Crystal & System & Method & Remark & Segregation energy from layer 9 to layer 3 (beneath a dimer row), negative if favorable [eV] \\
\hline
adsorbate-free Ge(001)-(2×1) strained biaxially by −3.0% in the surface plane & neutral In atom on Ge's site, 1.20 nm² cell & RPBE//r2SCAN+rVV10 & r2SCAN+rVV10 missed its lab check; includes a rearrangement of the surface & -0.45 \\